Calculated properties

Crystal  Theory  Remark  Result
vertical GaSe/WSTe heterostructure of monolayers  r2SCAN+rVV10  -  binding energy per unit area 15.1 meV Å⁻²; separation between the two sheets 3.77 Å; interface dipole 0.0646 eV
WSi2N4 on ZrSSe  r2SCAN+rVV10  -  binding energy per unit area 16.7 meV Å⁻²; separation between the two sheets 3.35 Å; interface dipole -0.145 eV
vertical PtSTe/WSe₂ heterostructure of monolayers  r2SCAN+rVV10  -  binding energy per unit area 16.0 meV Å⁻²; separation between the two sheets 3.70 Å; interface dipole -0.0211 eV
SnO on BiTeI  r2SCAN+rVV10  -  binding energy per unit area 9.85 meV Å⁻²; separation between the two sheets 3.94 Å; interface dipole -0.0322 eV
GaS on HfNI  r2SCAN+rVV10  -  binding energy per unit area 14.1 meV Å⁻²; separation between the two sheets 3.69 Å; interface dipole 0.0258 eV
vertical WTe₂/WSSe heterostructure of monolayers  r2SCAN+rVV10  -  binding energy per unit area 17.5 meV Å⁻²; separation between the two sheets 3.76 Å; interface dipole -0.00440 eV
vertical CH/PtS₂ heterostructure of monolayers  r2SCAN+rVV10  -  binding energy per unit area 13.9 meV Å⁻²; separation between the two sheets 2.70 Å; interface dipole -0.128 eV
vertical TeO₂/HfS₂ heterostructure of monolayers  r2SCAN+rVV10  -  binding energy per unit area 14.5 meV Å⁻²; separation between the two sheets 3.05 Å; interface dipole -0.0731 eV
ZrNBr on SnS2  r2SCAN+rVV10  -  binding energy per unit area 12.9 meV Å⁻²; separation between the two sheets 3.46 Å; interface dipole -0.0396 eV
MoTe2 on ZrS3  r2SCAN+rVV10  -  binding energy per unit area 17.4 meV Å⁻²; separation between the two sheets 3.61 Å; interface dipole -0.0274 eV
vertical MoSeTe/GaS heterostructure of monolayers  r2SCAN+rVV10  -  binding energy per unit area 14.5 meV Å⁻²; separation between the two sheets 3.76 Å; interface dipole 0.00467 eV
vertical PtSe₂/WS₂ heterostructure of monolayers  r2SCAN+rVV10  -  binding energy per unit area 16.0 meV Å⁻²; separation between the two sheets 3.46 Å; interface dipole 0.0106 eV
vertical BiOCl/MgPSe₃ heterostructure of monolayers  r2SCAN+rVV10  -  binding energy per unit area 11.2 meV Å⁻²; separation between the two sheets 3.47 Å; interface dipole -0.0230 eV
vertical CF/Mo₀.₂₅W₀.₇₅Te₂ heterostructure of monolayers  r2SCAN+rVV10  -  binding energy per unit area 14.9 meV Å⁻²; separation between the two sheets 3.33 Å
vertical SnSe₂/antimonene heterostructure of monolayers  r2SCAN+rVV10  unreliable, as it has next to no gap  binding energy per unit area 12.8 meV Å⁻²; separation between the two sheets 3.60 Å; interface dipole 0.504 eV
MoTeS on PdSe2  r2SCAN+rVV10  -  binding energy per unit area 16.3 meV Å⁻²; separation between the two sheets 3.21 Å; interface dipole 0.101 eV
vertical PtTe₂/GaSe heterostructure of monolayers  r2SCAN+rVV10  -  binding energy per unit area 13.0 meV Å⁻²; separation between the two sheets 3.67 Å; interface dipole 0.0423 eV
vertical LaOI/GaS heterostructure of monolayers  r2SCAN+rVV10  -  binding energy per unit area 10.9 meV Å⁻²; separation between the two sheets 3.63 Å; interface dipole -0.0267 eV
vertical LaOBr/SbI₃ heterostructure of monolayers  r2SCAN+rVV10  -  binding energy per unit area 9.23 meV Å⁻²; separation between the two sheets 3.61 Å; interface dipole -0.0247 eV
vertical MgI₂/GaS heterostructure of monolayers  r2SCAN+rVV10  -  binding energy per unit area 10.3 meV Å⁻²; separation between the two sheets 3.66 Å; interface dipole -0.0353 eV
vertical Bi₂Te₃/MoO₃ heterostructure of monolayers  r2SCAN+rVV10  unreliable, as it has next to no gap  binding energy per unit area 11.4 meV Å⁻²; separation between the two sheets 3.10 Å
vertical CH/arsenene heterostructure of monolayers  r2SCAN+rVV10  -  binding energy per unit area 12.1 meV Å⁻²; separation between the two sheets 2.93 Å; interface dipole -0.114 eV
vertical GeBi₂Te₄/In2Se3-down heterostructure of monolayers  r2SCAN+rVV10  -  binding energy per unit area 13.0 meV Å⁻²; separation between the two sheets 3.59 Å; interface dipole 0.000237 eV
vertical MgBr₂/Bi₂Te₂S heterostructure of monolayers  r2SCAN+rVV10  -  binding energy per unit area 10.4 meV Å⁻²; separation between the two sheets 3.72 Å; interface dipole -0.0845 eV